HCN adsorbed on Si-terminated NbSi2(10-12) by detailed balance with unit sticking on rev-vdW-DF2 (remark: this method missed its lab check on binding energies) => lg(k_des/s⁻¹) at T = 200 °C -5.1, lg(k_des/s⁻¹) at T = 300 °C -1.2, lg(k_des/s⁻¹) at T = 400 °C 1.6
CuAl2 (copper dialuminide) (I4/mcm), substitutional In impurity at the Al site by RPBE + defect scattering theory (remark: not checked against measurements) => direction-averaged residual resistivity per atomic percent in the dilute limit 0.488 μΩ cm per at.%
bare NiSi(010), in the setting Pnma, whose b is the shortest axis, C atom (in C4F5; bonded to 2 C, and to Ni of the surface) of reacted hexafluorobutadiene (split into C4F5 (on Ni and Si) and F (on Si)), coverage 0.89 per nm² by PBEsol ΔSCF on r2SCAN+rVV10 geometries (remark: its lab check passed, but had no case like this; the thin slab distorts; the surface is metastable, as it has a lower form; other products may be lower) => BE(C 1s) relative to the Fermi edge with single-line experimental calibration 283.35 eV
monoclinic hafnia (P2_1/c), substitutional W impurity at the Hf site by DFT-HSE06 => full width at half maximum of the emission band at room temperature for electron capture at charge +2 0.70 eV
[Ni(C3H4N2)2(H2O)4]2+ (solvent: water), octahedral, triplet, ligand bound by 2 ring N, protonated at ring N ×2; ligand, in any protonation state: pyrazole by B3LYP-D4/C-PCM with no outer waters => highest normal-mode frequency (harmonic) 3826 cm-1
pseudomorphic W on Au(110) by rev-vdW-DF2 (remark: the same calculation in r2SCAN+rVV10 missed its lab check on wetting) => energy per atom to add ML 1, referenced to strain-free bulk metal (negative if wetting) 2.75 eV, energy per atom to add ML 2, referenced to strain-free bulk metal 0.03 eV, energy per atom to add ML 3, referenced to strain-free bulk metal -0.07 eV, change in surface free energy from the first ML at 0 K, with the metal chemical potential set to the bulk metal 3.65 J/m^2, Eb per atom at 1 ML vs. free atoms (positive = bound) 5.98 eV, energy per film atom to move the first monolayer from on top of the substrate to just below its top layer -1.10 eV
gas-phase dissociative ionization e⁻ + InMe3(C2H4) → InMe3⁺ + C2H4 + 2 e⁻ by B2GP-PLYP-D3(BJ)//ωB97X-D3(BJ) (remark: not checked against measurements) => 0 K thermochemical threshold energy 8.24 eV
diamond cubic Si (Fd-3m), interstitial Fe next to interstitial H, net spin 2 μB at charge +1 and 3 μB at charge 0, in a metastable form at charge 0 by HISS => total mass-weighted distortion ΔQ (+1/0) 2.59 amu^½ Å, maximum ionic displacement between the +1 and 0 charge states 0.75 Å
hydrogenated amorphous carbon (a-C:H) with 36% H (modelled as C96H54), reaction C=C + HF → C(F)-CH of one molecule with one C=C bond, mean over 3 typical bonds by rev-vdW-DF2 on r2SCAN+rVV10 geometries (remark: the same calculation in r2SCAN+rVV10 missed its lab check on reaction energies; the glass is a bond-switching model) => ΔrE relative to the infinitely separated molecule and glass, negative if exoergic 0.26 eV
InGaZnO4 with an amorphous structure, reaction Zn-O + H2O → Zn-OH + H-O of one molecule with one Zn-O bond, at one 1.89 Å bond picked as typical, with the attacked Zn bonded to 4 O, and the leaving O to 2 Ga and 1 Zn at angles of 114° and 128° to the bond, with the molecule beside it, before it reacts by r2SCAN+rVV10 (remark: a learned potential made the glass; other bonds change too) => q_Bader(attacked Zn) 1.29 e, net Bader charge on the departing O -1.30 e, net Bader charge on the reacting molecule's O -1.36 e, AIM charge on the hydrogen atom being transferred 0.66 e
a 5-atom Ni cluster on monolayer MoSe2, lowest heaped or upright form by r2SCAN+rVV10 => shortest intracluster Ni–Ni distance 2.30 Å, minimum distance to surface Se atoms 2.21 Å, cluster charge by Bader (QTAIM) partitioning 0.64 e, net Hirshfeld spin moment of the cluster 2.0 μ_B, E_adh (vs. isolated cluster at its as-adsorbed geometry, positive if bound) 5.40 eV
non-crystalline Ga-Zn oxide of metal composition Ga:Zn = 1:1, O atom (bonded to 3 Ga; 2.89 Å from the defect) at interstitial H (charge +1; as a hydroxyl; nearest metals Ga at 2.2 Å, Zn at 2.4 Å, Zn at 2.5 Å, Zn at 2.6 Å and Ga at 2.7 Å) by HSE06 on r2SCAN geometries (remark: such values missed their lab check; a learned potential made the glass) => nuclear quadrupole coupling constant C_Q of ¹⁷O 6.16 MHz
hydrogenated a-SiCN containing 39 atom % H (Si36N22C28H54 supercell), reaction Si-C + H2 → Si-H + H-C of one molecule with one Si-C bond, at one 1.89 Å bond picked for a low product, with the attacked Si bonded to 1 H, 1 N and 2 C, and the leaving C to 1 H and 3 Si at angles of 90°, 110° and 146° to the bond by rev-vdW-DF2 on r2SCAN+rVV10 geometries (remark: the same calculation in r2SCAN+rVV10 missed its lab check on reaction energies; the glass is a bond-switching model) => ΔrE relative to the infinitely separated molecule and glass, negative if exoergic -1.02 eV
the reaction Al(C2H5)2(Cp)* → Al(C2H5)2* + (Cp)* on Al-terminated RuAl(100) by RPBE//rev-vdW-DF2 => forward activation barrier from the adsorbed reactant 0.37 eV, transition-state energy relative to the gas-phase reactant 0.16 eV
otherwise clean (001) surface of GaAs in the β2(2×4) structure, reaction Al(CH3)2* → AlCH3* + CH3(g) (desorption of a radical) at a surface As atom at the trench's edge, 2.55 nm² cell by rev-vdW-DF2//r2SCAN+rVV10 (remark: not checked against measurements; includes a rearrangement of the surface; the surface rearranged as it relaxed) => calculated desorption energy 3.17 eV
non-polar orthorhombic (Pbcn) Hf0.5Zr0.5O2 with Lu on 12.5% of the cation sites and Nb on 12.5% of the cation sites, stress-free, one quasi-random Hf12Zr12Lu4Nb4O64 cell by HSE06 on r2SCAN+rVV10 geometries (remark: not checked against measurements) => computed energy band gap (counting any defect levels) 5.2 eV